When a free-standing 2D crystal of C (-2% in-plane uniaxial strain perpendicular to the shortest lattice vector) is calculated with DFT-PBEsol, the work function is 4.2 eV. We ran DFT-PBE on a sheet of TaS2 and found that its work function is 5.9 eV. When a sheet of CuSnO2 is calculated with DFT (LDA) (remark: doubtful), the work function is 5.3 eV. We ran DFT-r2SCAN on a free-standing 2D crystal of Re2S3Se (remark: doubtful) and found that its work function is 4.4 eV. When a free-standing 2D crystal of Ge2Bi2Te is calculated with DFT-PBEsol, the work function is 4.2 eV. We ran DFT-PBE on a free-standing 2D crystal of NbMoSe2Te2 (remark: doubtful) and found that its work function is 5.0 eV. We ran WC on a sheet of PbSnNF (remark: doubtful: it relaxed to a cell whose proportions differ from the given one's by over 8%) and found that its work function is 4.9 eV. We ran DFT (LDA) on a free-standing 2D crystal of WSn2S6 and found that its work function is 6.4 eV. We ran rev-vdW-DF2 on a free-standing 2D crystal of WNbS3Se (remark: doubtful) and found that its work function is 6.0 eV. We ran PBE+SOC on a free-standing 2D crystal of ZrSnSe4 (in-plane εxx = εyy = -1.6%) and found that its work function is 5.7 eV. We ran DFT-PBE on a free-standing 2D crystal of TaSTe (in-plane εxx = εyy = +2%) (remark: doubtful) and found that its work function is 4.2 eV. When a free-standing 2D crystal of MoReS4 is calculated with DFT-PBEsol, the work function is 4.5 eV. When a sheet of VSnSe3S (-1.6% biaxial strain in its plane) is calculated with DFT-PBEsol (remark: doubtful), the work function is 5.4 eV. When a free-standing 2D crystal of Nb2Se2STe is calculated with DFT-r2SCAN (remark: doubtful), the work function is 5.4 eV. When a free-standing 2D crystal of ReSSe (at the lattice parameters of WSSe) is calculated with DFT (LDA), the work function is 4.9 eV. We ran DFT-PBEsol on a sheet of HgGeTe2 (remark: doubtful) and found that its work function is 5.0 eV.